compound & space group & case & method & remark & algebraically smallest eigenvalue of P$_{ij}$, the elastic dipole tensor, in the 0 charge state (positive if the crystal expands) [eV] & middle principal value of the elastic dipole tensor P$_{ij}$ at q = 0 (positive = expands the crystal) [eV] & largest eigenvalue of the defect force-dipole tensor at charge 0 (positive when the defect expands the lattice) [eV] \\
\hline
monoclinic HfO2 & P21/c & interstitial Ta, in its lowest form at each charge & DD-r2SCAN & the supercell may bias an open shell's anisotropy; not checked against measurements & 5.6 & 17.7 & 28.3 \\